[rSCAN] SnSSe, sheet (remark: doubtful): VBM depth below vacuum = 6.8 eV
[PBEsol] AgCu2Al3 (Fmm2, #42), +1.6% (001) biaxial strain: volume per atom = 15 Å^3/atom
[PBE] Ti3NbSi2Ge2 (Pmmm), at 16 GPa: density of states within about 0.2 eV of the Fermi energy = 0.572 states/eV per atom
[PBE] CaAgP (P-62m, #189), under uniaxial strain of +1.5% in the [0001] direction, other dimensions fixed: E(ε) − E(0) = 1.509 meV atom⁻¹, stress along the uniaxial loading direction (positive for tension) = 1.800 GPa
[PBE] CdHg3SeTe3 (P4/mmm, #123): density of states within about 0.2 eV of the Fermi energy = 0.506 states/eV per atom
[PET-OMat-S (machine-learned potential)] Cs2PbGeI6 (P4/mmm, #123): volume per atom = 48 Å^3/atom
[HSE06+D3(BJ)] In2GaP3 (I-4m2): calculated bandgap energy = 1.7 eV
[r²SCAN] 2H-WSSe (P63mc), +1% biaxial strain in the (0001) plane: effective mass of electrons = 0.51 m_0
[GFN1-xTB (tight binding)] Al3P2As (P3m1, #156), [11-20], [1-100] shear strain component = +1.12%: E(ε) − E(0) = 0.322 meV atom⁻¹, shearing stress (τ) = 0.431 GPa
[PBEsol] Y2TlP3 (P-6m2): calculated bandgap energy = 0.0 eV
[AM05+U] Hg2Zn2S3Se (P3m1, #156): volume per atom = 23 Å^3/atom
[LDA] Hg4Cr2As3I3 (Pm, #6), -1.5% (100) biaxial strain: magnetic moment per atom = 0.7 μB/atom
[HSE06] Ge2Sb2Se5 (P-3m1, #164): calculated lowest direct bandgap = 0.367 eV
[GW (G0W0@LDA)] rock-salt potassium fluoride, -1% uniaxial deformation along [001]: calculated lowest direct bandgap = 10.22 eV [expt.: unstrained KF (rocksalt, Fm-3m): band gap 10.7 eV]
[rev-vdW-DF2] W2Se3Te (P3m1, #156), +1% (0001) biaxial strain, out-of-plane dimension fixed: mean NN distance = 2.588 Å, minimum distance from Te to its nearest neighbors = 2.724 Å, first-shell Te bond distance (max.) = 2.724 Å
[optB88-vdW] Zn3Bi2S2Cl8 (C2/m, #12), -1% (001) biaxial strain: calculated bandgap energy = 2.6 eV